r2SCAN-D4//ωB97X-D3(BJ) predicts that the ionizing collision of an electron with a free CoCl2Br molecule producing CoCl2 + Br⁺ + 2e (remark: not checked against measurements) has a thermochemical threshold energy at 0 K of 13.84 eV.
CCSD(T)//ωB97X-D3(BJ) gives the gas-phase ion-pair formation e⁻ + RuCpCl → RuCl⁺ + Cp⁻ + e⁻ (remark: not checked against measurements; some of this molecule's thresholds have a large triples correction) a thermochemical threshold energy at 0 K of 11.15 eV.
B2GP-PLYP-D3(BJ)//ωB97X-D3(BJ) predicts that the gas-phase dissociative electron attachment e⁻ + TiCl4(PMe3) → TiCl3(PMe3)⁻ + Cl (remark: not checked against measurements) has a thermochemical threshold energy at 0 K of 2.02 eV.
B2GP-PLYP-D3(BJ)//ωB97X-D3(BJ) predicts that the gas-phase ion-pair formation e⁻ + Co(EtCp)2 → Co(EtCp)⁺ + EtCp⁻ + e⁻ (remark: not checked against measurements) has a thermochemical threshold energy at 0 K of 8.95 eV.
r2SCAN-D4//ωB97X-D3(BJ) gives the gas-phase dissociative electron attachment e⁻ + Si(tBu)Cl3 → Si(tBu)Cl2 + Cl⁻ (remark: not checked against measurements) a thermochemical threshold energy at 0 K of 1.10 eV.
r2SCAN-D4//ωB97X-D3(BJ) gives the dipolar dissociation (DD) channel e⁻ + CoO(OH)2 → O⁻ + [Co(OH)2]⁺ + e⁻ (gas phase) (remark: not checked against measurements) a thermochemical threshold energy at 0 K of 10.85 eV.
ωB97M-V//ωB97X-D3(BJ) gives the gas-phase dissociative electron attachment e⁻ + 1-C4F8 → CF2CFCF2CF2⁻ + F (parent molecule: octafluoro-1-butene) (remark: not checked against measurements) a thermochemical threshold energy at 0 K of 3.37 eV.
CCSD(T)//ωB97X-D3(BJ) gives the gas-phase ion-pair formation e⁻ + SnMe2Cl2 → SnMeCl2⁻ + CH3⁺ + e⁻ (remark: not checked against measurements) a thermochemical threshold energy at 0 K of 9.59 eV.
B2GP-PLYP-D3(BJ)//ωB97X-D3(BJ) gives the reaction ReO3(g) + e⁻ → ReO2⁺(g) + O(g) + 2e⁻ (remark: not checked against measurements; a ground state's spin is unsure) a thermochemical threshold energy at 0 K of 15.69 eV.
ωB97M-V//ωB97X-D3(BJ) gives the gas-phase dissociative ionization e⁻ + TiF4(OMe2) → TiF4 + Me2O⁺ + 2 e⁻ (remark: not checked against measurements) a thermochemical threshold energy at 0 K of 10.37 eV.
r2SCAN-D4//ωB97X-D3(BJ) predicts that the gas-phase ion-pair formation e⁻ + BCl2(NMe3) → BCl(NMe3)⁺ + Cl⁻ + e⁻ (remark: not checked against measurements) has a thermochemical threshold energy at 0 K of 6.83 eV.
CCSD(T)//ωB97X-D3(BJ) gives the reaction Rh(OH)3(g) + e⁻ → Rh(OH)2(g) + OH⁺(g) + 2e⁻ (remark: not checked against measurements; a large triples correction) a thermochemical threshold energy at 0 K of 15.82 eV.
B2GP-PLYP-D3(BJ)//ωB97X-D3(BJ) gives the gas-phase dissociative electron attachment e⁻ + SiH(NHMe) → SiH⁻ + NHMe (remark: not checked against measurements) a thermochemical threshold energy at 0 K of 3.14 eV.
PBE0-D3(BJ)//ωB97X-D3(BJ) predicts that the gas-phase dissociative electron attachment e⁻ + TaCl5(SMe2) → TaCl4(SMe2) + Cl⁻ (remark: not checked against measurements) has a thermochemical threshold energy at 0 K of 0.09 eV.
r2SCAN-D4//ωB97X-D3(BJ) gives dissociative electron capture by gaseous TiCl3Br to give TiCl3 + Br⁻ (remark: not checked against measurements) a thermochemical threshold energy at 0 K of 0.19 eV.
B2GP-PLYP-D3(BJ)//ωB97X-D3(BJ) gives the gas-phase dissociative ionization e⁻ + RuO(OH)2 → RuO(OH)⁺ + OH + 2 e⁻ (remark: not checked against measurements; a ground state's spin is unsure) a thermochemical threshold energy at 0 K of 11.57 eV.